{"formula": "BeCdO2", "sg": "I-42d, #122", "case": "+2% [100] uniaxial strain, lateral dimensions fixed", "xc": "SCAN+rVV10", "calculated bandgap [eV]": 1.80}
{"formula": "InGa4P3Sb2", "sg": "R3m, #160", "xc": "HISS", "calculated bandgap [eV]": 0.46}
{"formula": "BaPdGe3", "sg": "I4mm, #107", "case": "-1% axial strain in the [110] direction", "xc": "HISS", "calculated bandgap [eV]": 0.00}
{"formula": "Ti3Cu4", "sg": "I4/mmm", "case": "-0.5% uniaxial strain along [001]", "xc": "PBEsol", "calculated bandgap [eV]": 0.00}